First-principles data

a shorted capacitor of polar (Pca21) HfO2 (001) between Mo(110) electrodes, 8 cation planes thick, bcc Mo strained to fit the film, abrupt single-domain model, polarization counted from cubic fluorite, with 1/2 H added for each outermost cation at its top interface, polarized toward the top interface by TASK on r²SCAN+rVV10 geometries (remark: the same calculation in HSE06 missed its lab check) → electron barrier (interface that the polarization points away from) 2.40 eV, electron barrier (interface that the polarization points toward) 2.73 eV, hole barrier (interface that the polarization points away from) 3.45 eV, hole barrier (interface that the polarization points toward) 3.12 eV
c-elemental silicon, Sb–Te complex (Sb_Si–Te_Si), net spin 1 μB at charge +2 and 0 μB at charge +1 by DD-r²SCAN + one-dimensional multiphonon theory with HSE06 coupling (remark: it has rearranged away from the named sites; the pair isn't bound at some charges; one vibration describes it poorly; such values missed their lab check badly, and real capture can be far faster) → direct multiphonon capture cross-section at 300 K (hole capture at charge +1) 1.1e-16 cm²
baddeleyite-type hafnium dioxide, Ba–vacancy complex (Ba_Hf–V_O), on the O site with 3 Hf neighbours at a mean 2.08 Å, net spin 1 μB at charge -1 and 0 μB at charge -2 by HISS (remark: the host also self-traps holes; such values missed their lab check) → vertical emission energy if radiative (hole capture at charge -2) 4.82 eV
magnesia (MgO) (space group Fm-3m), S-on-O substitution (S_O), charge +3, spin 1/2, about C1 symmetry, nucleus: Mg with 5 O at 1.91 to 2.17 Å and 1 S at 2.35 Å, 2.35 Å from the atom with the most spin by HSE06 (remark: this charge is never the stable one; the isotropic part lacks core polarization) → principal ²⁵Mg hyperfine value (smallest in size) 1.93 MHz, principal ²⁵Mg hyperfine value (middle in size) 3.34 MHz, principal ²⁵Mg hyperfine value (largest in size) 3.49 MHz
the reaction AlH(CH3)* → Al(CH3)* + H* on Al/Cu-terminated η2-CuAl(001) (axes b < c < a) by r²SCAN+rVV10//rev-vdW-DF2 (remark: the same calculation in rev-vdW-DF2 missed its lab check) → activation barrier from the adsorbed reactant 0.92 eV
carbon (C) (space group Fd-3m), substitutional vanadium atom, charge 0, spin 1/2, about D2d symmetry, nucleus: V with 12 C at 1.81 to 2.58 Å, part of the defect and with the most spin by PBEsol on HSE06 geometries (remark: transition-metal guests' couplings missed their lab check; not a gapped ground state in this method; the orbital term is left out, and may be large) → axial ⁵¹V hyperfine coupling b (A∥ = a + 2b) -52.0 MHz
Al0.67Sc0.33N in the flat-layer P6_3/mmc-type hexagonal structure (planarity imposed), with Mg on 4.17% and Ti on 4.17% of cation sites, stress-free, one quasi-random Al28Sc16Ti2Mg2N48 cell by HSE06 on r²SCAN+rVV10 geometries (remark: not checked against measurements) → highest filled level relative to the wurtzite phase's (aligned at the anions) 1.16 eV, lowest empty level relative to the wurtzite phase's (aligned at the anions) -0.40 eV
amorphous mixed oxide of indium, gallium and zinc in the atomic proportions 3:2:1, O atom (bonded to 1 In and 2 Zn at 1.89 to 2.06 Å), defect-free, quenched sample 3 by r²SCAN with semicore states (remark: such values missed their lab check; a learned potential made the glass) → quadrupole coupling C_Q of ¹⁷O 6.30 MHz
4H-carborundum, Sc-on-C substitution (Sc_C), 4H polytype, hexagonal (h) C site, charge +3, 2 unpaired electrons, Sc relaxed off the site, like an interstitial beside a vacancy, no free-carrier scattering, 1e20 defects/cm³ by HSE06 (partly with r²SCAN force constants) + T-matrix and Boltzmann transport (remark: the same calculation in r2SCAN missed its lab check on dopants that give free carriers; leaves out scattering by the defect's spin or reorientation; from a small supercell, whose images affect the defect strongly) → mean phonon-defect scattering rate from the mass change alone (2 THz) 0.10 ns⁻¹, mean phonon-defect scattering rate from the mass change alone (3 THz) 0.59 ns⁻¹, mean phonon-defect scattering rate from the mass change alone (4 THz) 2.3 ns⁻¹, mean phonon-defect scattering rate from the mass change alone (6 THz) 22 ns⁻¹, mean phonon-defect scattering rate from the mass change alone (8 THz) 92 ns⁻¹, mean phonon-defect scattering rate from the mass change alone (12 THz) 35 ns⁻¹
bare Cu(110), ordered monolayer of the phosphonic acid C10H6F17O3P (R-PO(OH)2 → RPO3H* + ½ H2, R = 1H,1H,2H,2H-perfluorodecyl), 2.79 molecules per nm², 1 per cell by r²SCAN+rVV10 on rev-vdW-DF2 geometries (remark: not checked against measurements) → work function of the uncoated surface 4.55 eV
gaseous Pt(CH3S)(CH3)3 by ωB97X-D3(BJ) → dipole moment 2.53 D
heterobilayer of PtSSe atop ZrS2 obtained from AbC CaB stacking by shifting the upper layer 1/6 of the cell's long diagonal, Se-Pt-S from the bottom, sites lettered from the bottom, anions in capitals, strained to a common lattice, AbC AbC is at 1/3 by r²SCAN+rVV10 (remark: not checked against measurements) → energy relative to AbC AbC stacking 53.51 meV per unit cell, interlayer spacing between the facing atomic planes 3.417 Å, electrostatic potential step (vacuum above minus below) -607.8 mV